formula  case  functional  remark  result
Si-O bond breaking by NH3(aq) in SiO2 modeled as a Si(OH)2F-OSiH3 cluster  3 further explicit waters, etchant at 1 mol/L, associative path  ωB97M-V/SMD//B3LYP-D4  this method missed its lab check  electronic energy of the third intermediate relative to the separated reactants (adduct) -8.5 kJ/mol; electronic energy of the fourth transition state relative to the separated reactants (Si-O breaks) -2.3 kJ/mol; electronic energy of the product complex relative to the separated reactants -49.0 kJ/mol
splitting of SiF3-OGe(OH)3 (model cluster for the oxide of SiGe) at its Si–O bond with OH⁻ as the etchant in aqueous medium  3 further explicit waters, etchant at 1 mol/L, associative path  ωB97M-V/SMD//B3LYP-D4  this method missed its lab check  electronic energy of the third intermediate relative to the separated reactants (adduct) -134.6 kJ/mol; electronic energy of the product complex relative to the separated reactants -171.7 kJ/mol
oxidation of the Si–H bond in Si(OH)F2-H by peracetic acid in aqueous solution  3 further explicit waters, etchant at 1 mol/L, multistep oxidation  ωB97M-V/SMD//B3LYP-D4  this method missed its lab check  electronic energy of the third intermediate relative to the separated reactants (adduct) -40.9 kJ/mol; electronic energy of the product complex relative to the separated reactants -500.0 kJ/mol
the aqueous cleavage of the Ge-O bond of Ge(OH)F2-OGe(OH)3 (a cluster model of GeO2) by HF2⁻  3 further explicit waters, etchant at 1 mol/L, associative path  ωB97M-V/SMD//B3LYP-D4  this method missed its lab check  electronic energy of the third intermediate relative to the separated reactants (adduct) -140.8 kJ/mol; electronic energy of the fourth transition state relative to the separated reactants (Ge-O breaks) -114.8 kJ/mol; electronic energy of the product complex relative to the separated reactants -145.8 kJ/mol